First-principles data

orthorhombic indium monosulfide (space group Immm) | r2SCAN+rVV10 shifted to the HSE06 gap | calculated absorption onset relative to the band gap: 0.12 eV | direct optical absorption onset E_onset at 10 μm⁻¹: 3.06 eV | linear absorption coefficient (direct transitions, 589 nm): 0.00 per μm | ideal solar cell efficiency η (thickness L = 0.5 μm, direct absorption): 14.2 %
monoclinic Rb2Na2PaSe4 (space group C2/m) | r2SCAN+rVV10 | n-type DOS effective mass: 9.9 m₀ | N_C (300 K): 7.8e+20 per cm³ | energy offset of the next same-spin conduction band: 0.08 eV | hole DOS effective mass: 25 m₀ | effective density of states at the valence band edge at 300 K: 3.1e+21 per cm³ | energy offset ΔE to the next same-spin valence band: 1.52 eV
Ni3PdSi4 (space group P21/m) | DFT-r2SCAN | electric field gradient V_zz at Pd: 3.94 ×10²¹ V/m² | (V_xx − V_yy)/V_zz at the Pd site: 0.30 | magnitude of e²qQ/h at the Pd site: 63.0 MHz | highest nuclear quadrupole resonance frequency of palladium: 18.6 MHz
orthorhombic RhBi3 (space group Pnma) | r2SCAN+rVV10 | K_0: 49 GPa
tetragonal CaLa5Te8 (space group I-4) | r2SCAN+rVV10 | stiffness coefficient c11: 100 GPa | stiffness coefficient c12: 29.1 GPa | stiffness coefficient c13: 29.2 GPa | stiffness coefficient c33: 97.4 GPa | stiffness coefficient c44: 20.9 GPa | stiffness coefficient c66: 22.8 GPa
tetragonal K2TeAt4 (space group I4/mmm) | r2SCAN+rVV10 | Bader partial charge averaged over K sites: 0.83 e | Bader partial charge averaged over Te sites: 0.19 e | Bader partial charge averaged over At sites: -0.46 e
tetragonal In2SnSe (space group I-42d) | r2SCAN+rVV10 | In–Se nearest-neighbor distance: 2.76 Å | In–Sn nearest-neighbor distance: 2.78 Å
monoclinic ZrTi2NiPd3As4 (space group Pm) | DFT-r2SCAN | Bader partial charge averaged over Zr sites: 1.64 e | Bader partial charge averaged over Ti sites: 1.47 e | Bader partial charge averaged over Ni sites: -0.04 e | Bader partial charge averaged over Pd sites: -0.49 e | Bader partial charge averaged over As sites: -0.76 e
monoclinic Ca3Ag2Si4O14 (space group C2/c) | DFT-HSE06 | calculated smallest direct band-gap energy E_g,dir: 2.52 eV | calculated E_g (with SOC): 2.47 eV
tetragonal CeIrGe3 (space group I4mm) | DFT-r2SCAN | G: 51.8 GPa | Young's modulus E: 134 GPa | Poisson's ratio σ: 0.30 | crystal density: 9.30 g cm⁻³ | modulus of hydrostatic compression: 111 GPa | universal anisotropy index A^U: 0.15
rhombohedral CaReBr6 (space group R-3) | r2SCAN+rVV10 | heat of formation: -1.07 eV/atom
monoclinic C3H12GaP (space group P2_1/m) | r2SCAN+rVV10 | C–H nearest-neighbor distance: 1.09 Å | Ga–H nearest-neighbor distance: 1.57 Å | C–P nearest-neighbor distance: 1.81 Å